Simulation summary

AlN (P63mc), ordered alloy with B on 1 of 2 Al sites, wurtzite structure, neutral AlBN2 cell of symmetry P3m1, B fills whole (0001) planes, in tension along [0001], other stresses relaxed
functional: r²SCAN
d_min(Al–N) at peak stress (neighbor pairs of the unstrained lattice): 1.81 angstrom
d_max(Al–N) at peak stress over pairs that are neighbors at zero strain: 2.28 angstrom
d_min(B–N) at peak stress (neighbor pairs of the unstrained lattice): 1.71 angstrom
d_max(B–N) at peak stress over pairs that are neighbors at zero strain: 1.73 angstrom